crystal, system, theory, remark, EB(Ta 4f7/2) − EB(substrate Ta 4f7/2) [eV]
"bare cubic TaN(100), distorted", "surface Ta atom (bonded to 5 N, and to Si of the adsorbate; 0.6 Å below the adsorbate-free surface's top heavy atom) beside reacted SiMe3(NHSiMe3) (split into C3H10NSi (on Ta) and C3H9Si (on Ta)), coverage 0.65 per nm²", RPBE ΔSCF on r²SCAN+rVV10 geometries, "its lab check passed, but had no case like this; the thin slab distorts; the surface is metastable, as it has a lower form; the slab is probably too thin, so it may be 0.4 eV off; other products may be lower", -0.40